Calculated properties

Si3Te5S in P21/c, temperature: 300 by Boltzmann equation in r²SCAN => mean lattice thermal conductivity in r2SCAN at 300 K 0.72 W/(m K), lattice thermal conductivity in its worst direction at 300 K by the Boltzmann equation in r2SCAN 0.48 W/(m K), ratio of the best direction's lattice thermal conductivity to the worst's at 300 K by the Boltzmann equation in r2SCAN 1.77, mean width of the phonons, as a share of their frequency, at 300 K by the Boltzmann equation in r2SCAN 1.38 %, share of the lattice thermal conductivity that is tunnelling between modes at 300 K by the Boltzmann equation in r2SCAN 16.17 %
Mo3O7F2 in Cmcm by r2SCAN => formation energy -2.29 eV/atom